| Crystal | Space group | Theory | Volume [Å³ per atom] |
|---|---|---|---|
| KRuO3 | Pm-3m | HSE06 | 11.4 |